Calculated properties

r2SCAN with HSE06 band edges run on Zr2WO4(PO4)2 [Pbcn], Nb on Zr's site, in the growth that favours it most (remark: further charges may be stable) finished: E_form at the VBM (q = +1) = -2.81 eV, E_form at the VBM (q = 0) = 1.06 eV
r2SCAN with HSE06 band edges run on La4Si2O7Se3 [I4_1/amd, tetragonal], Gd_La, site 16g at 0.17 0.42 0.88, in the growth that favours it most finished: E_form at the VBM (q = 0) = 0.13 eV
r2SCAN with HSE06 band edges run on pyroxene CaZnGe2O6, Al_Ge, in the growth that favours it most (remark: further charges may be stable) finished: E_form at the VBM (q = 0) = 2.11 eV, E_form at the VBM (q = -1) = 3.58 eV
r2SCAN with HSE06 band edges run on Sr2GeO4 [Pna21], Al on Ge's site, site 4a at 0.24 0.72 0.49, in the growth that favours it most finished: E_form at the VBM (q = 0) = 1.22 eV, E_form at the VBM (q = -1) = 2.62 eV
r2SCAN with HSE06 band edges run on lutetium bismuth oxide LuBi3O6 [R-3, rhombohedral], Lu_i, in the growth that favours it most (remark: further charges may be stable) finished: E_form at the VBM (q = +2) = -0.59 eV
r2SCAN with HSE06 band edges run on TmMoO4F [C2/m, monoclinic], O_i, in the growth that favours it most finished: E_form at the VBM (q = +2) = 0.67 eV, E_form at the VBM (q = +1) = 1.06 eV
r2SCAN with HSE06 band edges run on indium tin oxide In4Sn3O12 [P1, triclinic], Cl_O, site 1a at 0.48 0.63 0.17, in the growth that favours it most (remark: further charges may be stable) finished: E_form at the VBM (q = +1) = -1.10 eV
r2SCAN+rVV10 with HSE06 band edges run on BaSb2F12 (barium hexafluoroantimonate) [P-1, triclinic], Ge_Sb, in the growth that favours it most (remark: further charges may be stable) finished: E_form at the VBM (q = 0) = 0.41 eV
r2SCAN+rVV10 with HSE06 band edges run on Ba3Sr3Sb2N2 [P63/mmc], Sb on N's site, in the growth that favours it most finished: E_form at the VBM (q = +1) = 3.13 eV, E_form at the VBM (q = 0) = 3.37 eV
r2SCAN with HSE06 band edges run on NH4ScAs2O7 [P2_1/c, monoclinic], S_N, in equilibrium with the phases into which the crystal would decompose (remark: The perfect crystal gains by a distortion that a defect or a carrier set off in another calculation, so it is probably unstable at 0 K, and these numbers are for the undistorted form) finished: E_form at the VBM (q = +1) = -0.34 eV
r2SCAN with HSE06 band edges run on Zn3O(SO4)2 (zinc oxysulfate) [P2_1/m, monoclinic], Zn_i, in the growth that favours it most (remark: further charges may be stable) finished: E_form at the VBM (q = +1) = 0.39 eV
r2SCAN+rVV10 with HSE06 band edges run on Ba2OSe [Pmn2_1, orthorhombic], Co_Ba, site 2a at 0 0.07 0, in the growth that favours it most (remark: further charges may be stable) finished: E_form at the VBM (q = +3) = 1.32 eV, E_form at the VBM (q = +2) = 0.82 eV, E_form at the VBM (q = +1) = 0.91 eV, E_form at the VBM (q = 0) = 1.36 eV
r2SCAN+rVV10 with HSE06 band edges run on kermesite (antimony oxysulfide) [P-1, triclinic], S_O, site 2i at 0.07 0.91 0.07, in the growth that favours it most finished: E_form at the VBM (q = +3) = -1.37 eV, E_form at the VBM (q = 0) = 0.97 eV
r2SCAN with HSE06 band edges run on Y2Mo3O12 (yttrium molybdate) [P-42_1m, tetragonal], O_i, in the growth that favours it most finished: E_form at the VBM (q = +2) = 0.24 eV, E_form at the VBM (q = +1) = 1.17 eV
r2SCAN with HSE06 band edges run on copper magnesium vanadium oxide CuMgVO4 [Cmcm, orthorhombic], Mo_V, in the growth that favours it most (remark: further charges may be stable) finished: E_form at the VBM (q = +1) = -0.11 eV, E_form at the VBM (q = 0) = 1.63 eV, E_form at the VBM (q = -1) = 5.12 eV
r2SCAN+rVV10 with HSE06 band edges run on Cu2CdSiTe2Se2 [Fmm2, orthorhombic], Gd_Cd, in the growth that favours it most finished: E_form at the VBM (q = +1) = 0.93 eV, E_form at the VBM (q = 0) = 2.09 eV, E_form at the VBM (q = -1) = 3.67 eV